First-principles data

crystal  space group  system  method  remark  g(EF), electronic density of states per atom at the Fermi level [states/(eV atom)]
W  Im-3m  unsupported (110) film with a thickness of 2.92 nm, made, number of atomic layers N = 13  RPBE on rescaled r2SCAN geometries  -  0.546
RhSi  Pnma  random substitution of rhodium by silicon, 3.0 defects per 100 lattice sites, i.e. 6% of the Rh sublattice  r2SCAN on PBEsol geometries  a cell changed shape, which a film might not allow  0.22